| crystal | symmetry | case | method | remark | result |
|---|---|---|---|---|---|
| copper aluminum nickel oxide Cu3AlNi2O6 | No. 12 | - | SCAN+rVV10 | - | magnetic moment per atom 0.2 μB per atom |
| Ta2WO8 | Cm | - | r²SCAN | without LO-TO splitting | highest phonon wavenumber at q = 0 (without LO–TO splitting) 998 cm⁻¹ |
| ordered Mg0.5Cd0.5S | No. 115 | -1.2% biaxial strain in the (001) plane | BLYP | - | ΔE vs. the undeformed cell 1.390 meV/atom; mean in-plane stress σ∥ (positive = tensile) -0.658 GPa |
| intermetallic TaRh | No. 11 | - | optB86b-vdW | - | formation energy -0.5 eV atom⁻¹ |
| scandium hafnium niobium oxide Sc2HfNbO | No. 123 | - | GGA-PBEsol | - | volume 17 Å³/atom |
| Ag2GeS2Te | No. 36 | - | PET-OMat-S (machine-learned potential) | - | θD from the mean sound velocity 188.2 K |
| RbTaO3 | Pm-3m | on the lattice of KTaO3 | HISS+SOC | - | computed energy gap 4.1 eV |
| ordered Hf0.5Zr1.5Pd | No. 99 | - | r²SCAN+D3(BJ)-ATM | - | volume 20 Å³/atom |
| ordered Ge0.2Si0.8C | No. 160 | - | PET-OMat-S+D3(BJ) (machine-learned potential) | without LO-TO splitting | highest phonon wavenumber at q = 0 (without LO–TO splitting) 924 cm⁻¹ |
| magnesium silver gallium telluride MgAgGaTe3 | No. 8 | - | r²SCAN | - | wavenumber of the lowest-lying optical phonon at the Brillouin zone centre (negative if imaginary) 31.64 cm⁻¹ |
| intermetallic ScRuPtSn | No. 119 | - | GGA-PBEsol | - | wavenumber of the lowest-lying optical phonon at the Brillouin zone centre (negative if imaginary) 121.0 cm⁻¹; basal-plane resistivity due to electron-phonon scattering at 300 K 37.09 μΩ cm; c-axis resistivity due to electron-phonon scattering at 300 K 4.515 μΩ cm; EPC constant λ 0.205; electronic mean free path ℓ at 300 K 18.19 nm |
| MgZnHgCl6 | Cm | - | LDA (VWN) | doubtful: it includes the strain energy of another functional's geometry | enthalpy of mixing ΔH_mix from the C2/m end members MgHg2Cl6 and MgZn2Cl6 7.589 meV/atom |